DFT results

Task: estimate the r2SCAN result for orthorhombic Na$_2$CuAlP$_2$ (space group Ibam).
Answer: hole mass (along c) 0.32 m_e, hole mass (along a) 0.46 m_e and hole mass (along b) 4.8 m_e

Task: estimate the r2SCAN result for BaS4O13 (space group C2/c).
Answer: hole mass (at 4° from the normal to the ab plane) 8.1 m_e